PtSe₂Br₂ [C2/m], two-dimensional crystal, layer count 3
functional: HSE06+D3
conduction band minimum below the vacuum level: 5.17 eV

SrBi2O6 [P63/mcm], (10-11) surface, 6.6 Å film
functional: r2SCAN
conduction band minimum below the vacuum level: 5.68 eV

(010)-oriented Pb₄SnS₅ surface [C2/m], 4.1 Å thick film
functional: HSE06
conduction band minimum below the vacuum level: 2.90 eV

MgTe [R-3m], sheet, 3 layers
functional: TASK
conduction band minimum below the vacuum level: 2.08 eV

ZrSnS4 [P21/m], sheet, 1 layer
functional: HSE06+D3
conduction band minimum below the vacuum level: 5.06 eV

La₂SeF₂Cl₂ [R3̄m], two-dimensional crystal, layer number N = 1
functional: HSE06+D3
conduction band minimum below the vacuum level: 3.56 eV

MgCdHg3Te5 [Imm2], (010) surface, 4.6 Å film
functional: AM05
conduction band minimum below the vacuum level: 3.32 eV

(001)-oriented Gd2S3-type Y₂O₃ surface, 6.4 Å thick film
functional: PBEsol
conduction band minimum below the vacuum level: 3.81 eV
measured: Y2O3 (Ia-3): electron affinity 1.84 eV

MoO₂Cl₂, N incorporated on the O sublattice (N_{O}) (site 2 of 2) in a sheet, site fraction 1/8
functional: r²SCAN+rVV10
conduction band minimum below the vacuum level: 7.49 eV

Cd6SSe5 [P31m], (10-10) surface, 12.8 Å film
functional: HSE12s
conduction band minimum below the vacuum level: 4.18 eV

(112̄0)-oriented In₄P₃As surface [P3m1], 4.2 Å thick film
functional: HSE06
conduction band minimum below the vacuum level: 3.30 eV

(112̄0)-oriented ScTaN₂ surface [P6₃/mmc], 6.1 Å thick film
functional: r2SCAN
conduction band minimum below the vacuum level: 3.47 eV

Zr₂SeTe₃ [P3̄m1], two-dimensional crystal, layer count 2
functional: HISS
remark: doubtful
conduction band minimum below the vacuum level: 5.07 eV

(112̄0)-oriented Rb₄BeP₂ surface [R3̄m], 5.7 Å thick film
functional: HSE06
conduction band minimum below the vacuum level: 1.06 eV

(112̄0)-oriented BaIrSbO₆ surface [P312], 8.0 Å thick film
functional: HISS
remark: doubtful: the run may have ended in a false, metastable or unconverged electronic or spin state
conduction band minimum below the vacuum level: 5.88 eV

BiSb3Se4Te2 [Cm], sheet, 1 layer
functional: HSE06+D3
remark: doubtful
conduction band minimum below the vacuum level: 4.54 eV

(010)-oriented Pb₅S₃Te₂ surface [R3̄m], 6.5 Å thick film
functional: r2SCAN
conduction band minimum below the vacuum level: 4.31 eV

(112̄0)-oriented LiTbSe₂ surface [R3̄m], 8.1 Å thick film
functional: PBEsol
conduction band minimum below the vacuum level: 4.26 eV

(100)-oriented ScIn₃AlN₅ surface [Imm2], 3.4 Å thick film
functional: HSE03
conduction band minimum below the vacuum level: 3.18 eV

(100)-oriented LiCaBi surface [Pnma], 15.4 Å thick film
functional: LDA
conduction band minimum below the vacuum level: 3.13 eV

(100)-oriented Cu₂AlBS₄ surface [I4̄], 10.1 Å thick film
functional: LDA
conduction band minimum below the vacuum level: 4.87 eV

SrSiV2O8 [P-3], (10-10) surface, 4.6 Å film
functional: HISS
conduction band minimum below the vacuum level: 4.54 eV

(110)-oriented Sr₂GeO₄ surface [P2₁/m], 7.9 Å thick film
functional: HSE06
conduction band minimum below the vacuum level: 1.13 eV

(110)-oriented LiTlHgTe₂ surface [C2/m], 8.6 Å thick film
functional: PBEsol
conduction band minimum below the vacuum level: 3.84 eV